First-principles data

Q: What does rev-vdW-DF2//r2SCAN+rVV10 give for the etch step (*O)2SnF2 + HF(g) + H2O(g) → (*O)SnF3···*OH + H2O(g) (HF adding across the Sn-O back bond, with H2O as the proton's relay; once the site has reacted with 1 HF; Sn in place of the reacting Si atom; the site also has a dative bond to *OH) on hydroxylated α-cristobalite SiO2(101) (4.9 OH/nm², single silanols) (simulation cell of 1.63 nm²) (remark: r2SCAN+rVV10 missed its lab check on barriers; a barrierless path may exist; a higher saddle may lie on the way; the saddle covers only a later part of the step)?
A: The barrier height above the first point on the reaction path is 0.42 eV, the transition-state energy relative to the separated reactants is -1.19 eV and the overall activation energy (maximum energy rise from any state to any later state, desorption included) is 0.89 eV.

Task: estimate the ωB97M-V//r2SCAN+rVV10 with a CCSD(T) cluster correction result for the etch step (*Si)GeH3 + HF(g) → *SiH + GeH3F(g) (HF breaking the last Ge-Si back bond) on Si(111) with one H bonded to every outermost Si atom (surface area of 1.15 nm² per cell) (remark: r2SCAN+rVV10 missed its lab check on barriers).
Answer: intrinsic activation energy (relative to the adsorbed reactant) 2.23 eV, transition-state energy relative to the separated reactants 2.11 eV and reverse activation energy from the adsorbed products 2.19 eV

Task: estimate the ωB97M-V//r2SCAN+rVV10 with a CCSD(T) cluster correction result for the reaction P(SiH3)3(g) + Cl* → P(SiH3)2* + SiH3Cl(g) (exchange with a surface group; the two bonds swap partners) at a surface Ge atom next to Ge on Cl-terminated Si(001)-(2×1) (A = 2.36 nm² per surface cell) (remark: not checked against measurements).
Answer: activation barrier from the adsorbed state 0.87 eV, transition-state energy relative to the separated reactants 0.48 eV and reverse activation energy from the adsorbed products 0.83 eV